Calculated properties

Formula	Symmetry	Case	Method	Remark	Result
aluminum–yttrium alloy (Y content: 0.1%, grain size: 200 nm, boundary type: Σ5(310))	-	-	our DFT code (PBE) with saddles	-	activation energy of the metal in the covered boundary 1.13 eV; solute left in the grains 0.036 at%; segregation energy -1.39 eV; log10 of the lifetime in hours 3.59
ThAu2	P6/mmm	-	DFT (PBE)	-	net moment 0.00 μB per atom
AcCuSi	P6_3/mmc, no. 194	-	DFT (PBEsol)	-	net moment 0.00 μB per atom
LaPtP	P63/mmc	(0001) surface	r²SCAN+rVV10	-	work function 2.35 eV
CuZnS2 (0001)	R3m, no. 160	alt. termination	r2SCAN meta-GGA	-	surface energy 0.65 J/m²
BaLaCuO4	P4/nmm, no. 129	-	r2SCAN meta-GGA	-	volume 14.8 Å³ per atom
Y10Mg11In12O44	P-1, no. 2	-	r2SCAN meta-GGA	-	density 5.19 g/cm³; cohesive energy 5.55 eV/atom
Cu: the Cu(111) surface with 2 C and 3 O added, structure 8f0069	-	-	r2SCAN meta-GGA	-	energy from the start -0.68 eV
TlSbF8 (1-10)	P-1, no. 2	-	HSE06, with the vacuum from r²SCAN+rVV10	-	ionisation energy by HSE06 11.57 eV; electron affinity by HSE06 6.45 eV
aluminum-doped 4H-SiC with a doping concentration of 10^18.4 cm⁻³, annealed at 1200 °C after growth at 2100 °C, an anion share of 1 and a hydrogen pressure of 10^−1 bar	-	-	VASP (PBEsol with hybrid band edges)	hydrogen from H2 or its compound with the anion, whichever gives it the lower chemical potential	log10 of the holes per cm³ 16.16; log10 of the compensating charge per cm³ 14.85; supersaturation -1.41 eV
HfO2: monoclinic HfO2 with 1 N and 1 H added, structure 05db5f	-	-	our DFT code (PBEsol)	-	energy from the start -1.22 eV
half-Heusler ZrPdPb	F-43m	-	r²SCAN+rVV10	-	net moment 0.00 μB per atom
Ag2CrO4	Pnma	neutral O vacancy	r²SCAN+U	-	change of the net moment by a vacancy 0.00 μB
LiYGa4 (10-13)	P-6m2, no. 187	-	DFT (PBE)	-	surface energy 0.91 J/m²
GdCo2Ni2B	Cmm2, no. 35	-	r2SCAN meta-GGA	-	density 9.07 g/cm³; energy above competing phases 59 meV/atom; cohesive energy 5.11 eV/atom; states at Fermi level 0.78 per eV per atom
Cu2HfGeS4	Cm, no. 8	element: Cu, temperature: 600, vacancies: 0	PET-MAD, by classical dynamics	an upper limit	log10 of Cu's tracer diffusion coefficient (or its upper limit) at 600 K in the perfect crystal, in dynamics under a universal potential -6.21 cm²/s; log10 of Cu's ionic conductivity (or its upper limit) at 600 K in the perfect crystal, in dynamics under a universal potential -1.47 S/cm
Y2ZrSe5	Pnma, no. 62	-	HSE06 hybrid DFT	-	calculated least direct gap 1.62 eV
BaYI5	P2_1/m, no. 11	Te substituting for I (Te_{I})	the study of a defect (r²SCAN+rVV10, against HSE06's band edges)	-	defect's formation energy in mid-gap, under the growth that favours it 0.72 eV
Sc3Cu4Si4 (121)	Immm, no. 71	-	r2SCAN meta-GGA	on (121), nearest to Cu and Si	energy of CH4's fragments side by side in r2SCAN 0.23 eV
Na3Mg2SbO6	C2/m	-	r2SCAN meta-GGA	-	volume 11.0 Å³ per atom
Pt2Zn (101)	I4/mmm, no. 139	-	DFT (PBE)	-	surface energy 1.52 J/m²
TlPb2O2Br	P4/nmm, no. 129	-	r2SCAN meta-GGA	-	electronic permittivity by r2SCAN 6.76
NaTh4Ni4 (001)	Pmmn, no. 59	-	r²SCAN+rVV10	-	work function 2.87 eV
LaAl3Ge	I4mm, no. 107	-	DFT (PBE)	-	density 4.63 g/cm³; energy above competing phases 35 meV/atom; cohesive energy 4.05 eV/atom; states at Fermi level 0.38 per eV per atom